With hybrid DFT (HSE06), we obtain for SrCdAsF (P4/nmm, no. 129) a calculated electronic band gap of 1.71 eV.
Calculations on Zn₄Sb₂O₉ (P-3c1, no. 165) with G0W0 with spin-orbit coupling yield a calculated electronic band gap of 3.44 eV.
Calculations on hexagonal ZrO (P-62m) with DFT (r2SCAN) yield a calculated electronic band gap of 0.00 eV.
With hybrid DFT (HSE06), we obtain for PdSn₅O₁₂ (P2/m, no. 10) a calculated electronic band gap of 2.62 eV.
With DD-r2SCANH with spin-orbit coupling, we obtain for Ba3O2Te (I4/mmm) a calculated electronic band gap of 3.24 eV.
Calculations on Na₃CuTa₄O₁₂ (Pm, no. 6) with hybrid DFT (HSE06) yield a calculated electronic band gap of 2.32 eV.
Calculations on BeZnGe2As4 (I-4) with hybrid DFT (HSE06) yield a calculated electronic band gap of 1.30 eV.
With DFT (r2SCAN), we obtain for TiTa₂InB₄ (Pmmm, no. 47) a calculated electronic band gap of 0.00 eV.